DFT results

crystal, space group, system, method, remark, result
Ru(dmbd)(CO) adsorbed on Ru(0001), -, "dmbd: 2,3-dimethylbutadiene", RPBE//rev-vdW-DF2, the same calculation in rev-vdW-DF2 missed its lab check, "formation energy ΔEf with respect to solid ruthenium and gaseous CH₄, H₂O and H₂ 8.22 eV"
*PH₂ → *PH + *H on RuAl(100) (Al-terminated), -, -, rev-vdW-DF2, this method missed its lab check; the saddle has no imaginary mode on a rigid slab, Ea from the adsorbed reactant 0.49 eV
NiSi2, Fm-3m, Al on Ni's site, r2SCAN + defect scattering theory, not checked against measurements; the real crystal may never be dilute in its defects, dilute-limit defect resistivity per at.% 9.73 μΩ cm per at.%
gas-phase abstraction pathway from SiH₃N(CH₃)₂ + NH₂ to SiH₂N(CH₃)₂ + NH₃, -, -, transition-state theory with Eckart tunneling on ωB97M-V//ωB97X-D3(BJ), -, "log₁₀ reaction probability per collision (100 °C, high-pressure limit) -5.9; log₁₀ reaction probability per collision (200 °C, high-pressure limit) -5.5; log₁₀ reaction probability per collision (300 °C, high-pressure limit) -5.2; log₁₀ reaction probability per collision (400 °C, high-pressure limit) -5.0"
C vacancy near the interface of SiO2 on 4H-SiC(11-20), -, "in 4H-SiC, d = 3.8 Å from interface 2, site CN = 4 (Si)", DFT-r2SCAN, one site in one model; includes a wider rearrangement of the stack; the same calculation in HSE06 missed its lab check, thermodynamic charge-state transition energy (+2/0) measured from the valence band top of 4H-SiC 0.87 eV
bare W(110) surface, -, "(1-ethyl-1,4-cyclohexadiene)(ethylbenzene)ruthenium adsorbed, in-plane cell area 1.13 nm²", optB88-vdW//r2SCAN+rVV10, not checked against measurements; crowded by its periodic images; the adsorbed molecule has a nearly broken bond, molecular adsorption energy (negative if bound) -4.53 eV
an isolated pair of neutral S and As atoms, -, "lowest electronic state found, relative to the separate atoms", scalar-relativistic Hartree-Fock, not checked against measurements, pair interaction energy at an interatomic distance of 1.1 Å 60.55 eV; pair interaction energy at an interatomic distance of 1.2 Å 39.09 eV; pair interaction energy at an interatomic distance of 1.3 Å 24.23 eV; pair interaction energy at an interatomic distance of 1.4 Å 14.20 eV; pair interaction energy at an interatomic distance of 1.5 Å 7.626 eV; pair interaction energy at an interatomic distance of 1.6 Å 3.462 eV
pristine monoclinic HfO₂(1̄11), -, "F atom (bonded to S; one of 5 alike) of intact adsorbed SF6, adsorbed at an areal density of 0.76/nm²", r2SCAN ΔSCF on r2SCAN+rVV10 geometries, not checked against measurements, "F 1s CLS in the initial-state approximation, relative to F bonded to S in isolated SF₆ molecules 0.78 eV"
a-InGaZnO₄ at a low density of 4.75 g/cm³, -, "12 O atoms (those within 4 Å of the defect) at an O vacancy (charge 0; the missing O was bonded to 2 Ga and 1 Zn; nearest metals Ga at 2.1 Å, Ga at 2.4 Å, Zn at 2.6 Å, In at 3.6 Å and In at 3.6 Å)", DFT-r2SCAN, not checked against measurements; a learned potential made the glass, initial-state contribution to the mean oxygen 1s binding-energy shift from the same atoms in the absence of the defect 0.05 eV
"Ge(110), with one H on each top Ge atom", -, "etch step (*Ge)(*GeH)2GeH + HF(g) + HF(g) → (*Ge)(*GeH)2GeF + HF(g) + H2(g) (HF replacing H, with a second HF as the proton's relay), 1.36 nm² cell", r2SCAN+rVV10, -, new Ge-F bond length in the product 1.78 angstrom
gaseous HfO(OH), -, name: hydroxooxohafnium, ωB97M-V//ωB97X-D3(BJ), -, Hf 6s character of the excess-electron orbital in the relaxed anion 70 %; Hf 5d character of the excess-electron orbital in the relaxed anion 14 %; excess-electron MO fraction outside the free atoms' occupied AO shells (optimized anion) 12 %; RMS radius of the excess-electron orbital in the relaxed anion 2.2 angstrom
the gas-phase reaction CHCCHCCCHCHO → CHCCHCCCH + HCO, -, -, a collision-limit estimate on ωB97M-V//PBE0-D3(BJ) with Lindemann falloff, not checked against measurements, "log10(k_max / s⁻¹) at 300 °C in 100 Pa N₂, with k_max an upper bound on the rate constant -10.3"
regular near-interface Si–Si bond in SiO₂/Si(001) model 3, -, "1.6 Å deep in Si, measured from interface 1", HISS, one site in one model; one charge is only metastable; the same calculation in HSE06 missed its lab check, +2/0 CTL with respect to the VBM of Si -0.43 eV; +1/0 CTL with respect to the VBM of Si -0.88 eV
amorphous InGaZnO_x (In/Ga/Zn molar ratio 4/1/1), -, "O atom (bonded to 1 In, 1 Ga and 2 Zn; 3.49 Å from the defect) at interstitial H (charge -1; as H on metal; nearest metals Zn at 1.7 Å, In at 2.3 Å, In at 2.4 Å, In at 2.5 Å and In at 3.0 Å)", DFT-r2SCAN, such values missed their lab check; a learned potential made the glass; usually not the lowest form at this charge; includes a lasting rearrangement of the glass, NQCC C_Q for ¹⁷O 1.68 MHz; electric field gradient asymmetry parameter 0.82
clean TiN(100), -, "MoCl5 adsorbed on a full inhibitor layer of hexanethiol (bound by HexSH → C6H13S* + ½ H2; 5.6 per nm²), at a gas pressure of 10 Pa, in a 1.78 nm² simulation cell", transition-state theory on optB88-vdW//r2SCAN+rVV10, "not checked against measurements; the adsorbed precursor is ionized, so this holds only at about one per cell; with estimated vibrations", "log10(θ) at adsorption-desorption equilibrium for the intact molecule, 400 °C, reactions ignored -7.2"
Ti-doped tetragonal HfO₂ (P42/nmc) with 12.5% of the cation sites substituted, -, "unstressed, disorder represented by a single Hf₂₈Ti₄O₆₄ quasirandom cell", r2SCAN+rVV10, "the tetragonal cell is distorted, and is tetragonal only on average", mean net Bader charge of Ti 2.34 e; mean net Bader charge of Hf 2.74 e; mean net Bader charge of O -1.34 e